Calculated properties

1. intermetallic Ra2Bi (space group I4/mmm, #139): r²SCAN+rVV10 net magnetization 0.0 μB per atom
2. WO2Br2 (space group Cc, #9): r²SCAN+rVV10 net magnetization 0.0 μB per atom
3. Ba2RhO4 (barium rhodium oxide) (space group I4/mmm, #139): r2SCAN meta-GGA (remark: the magnetic order is undecided) net magnetization 0.2 μB per atom
4. NbON (space group Pca2_1, #29): optB86b-vdW net magnetization 0.0 μB per atom
5. intermetallic Cu5Al (space group C2/m, #12): r2SCAN meta-GGA net magnetization 0.0 μB per atom
6. Ga2GeS5 (space group Cm, #8): r2SCAN meta-GGA net magnetization 0.0 μB per atom
7. intermetallic Li4TiAl2 (space group I4/mmm, #139): r2SCAN meta-GGA net magnetization 0.0 μB per atom
8. Y2ScIrCl3 (yttrium scandium iridium chloride) (space group P2_1/m, #11): DFT (PBEsol) net magnetization 0.0 μB per atom
9. Sc2O2Se (space group P6_3/mmc, #194): r2SCAN meta-GGA net magnetization 0.0 μB per atom
10. Na2AgAlP2 (sodium silver aluminum phosphide) (space group Ibam, #72): vdW-DF3-opt2 net magnetization 0.0 μB per atom
11. Hg2BeSnS4 (space group I-42m): r2SCAN meta-GGA net magnetization 0.0 μB per atom
12. DySCl (space group Pmmn, #59): r²SCAN+rVV10 (remark: 4f moments left out) net magnetization 0.0 μB per atom
13. BaMg2IrH8 (barium magnesium iridium hydride) (space group P-3m1, #164): r²SCAN+rVV10 net magnetization 0.0 μB per atom
14. YCoNiB2 (space group I-4m2): r2SCAN meta-GGA net magnetization 0.0 μB per atom
15. Ta3SeI7 (space group P6_3mc, #186): rev-vdW-DF2 net magnetization 0.0 μB per atom
16. NbSeS (space group P-3m1, #164): r²SCAN+rVV10 (remark: the magnetic order is undecided) net magnetization 0.3 μB per atom
17. RbCaIrH6 (rubidium calcium iridium hydride) (space group P6_3mc, #186): r2SCAN meta-GGA net magnetization 0.0 μB per atom
18. ThO2 (thorium oxide) (space group P-3m1, #164): HSE06 hybrid DFT net magnetization 0.0 μB per atom
19. AgCuSe (silver copper selenide) (space group P4/nmm, #129): r2SCAN meta-GGA net magnetization 0.0 μB per atom
20. Th2GeWN6 (space group R3): r2SCAN meta-GGA net magnetization 0.0 μB per atom
21. SnS2 (tin sulfide) (space group Fd-3m, #227): r²SCAN+rVV10 net magnetization 0.0 μB per atom
22. wurtsalt ZrZnN2: r²SCAN+rVV10 net magnetization 0.0 μB per atom
23. CaF2 (space group Fm-3m): r²SCAN+rVV10 net magnetization 0.0 μB per atom
24. ScGeS (space group P4/nmm): r2SCAN meta-GGA net magnetization 0.0 μB per atom